DFT results

Formula & System & Functional & Remark & Result \\
\hline
ring-opening step cyclo[C(CH₂CH₃)(O)CCCCH]* -> CH₃CH₂C(C)(O)CHCC* on the Ru(10-15) surface & - & RPBE//rev-vdW-DF2 & not checked against measurements & ΔE_rxn (species adsorbed separately) -1.02 eV \\
Mo(110) with 3.6 I per nm² on its terrace & etch step *MoI + *I → MoI2(g) (the Mo is an adatom, and takes I from the terrace), 1.12 nm² cell & r2SCAN+rVV10 & not checked against measurements & ΔE_reaction (product adsorbed, most stable form found) -0.19 eV \\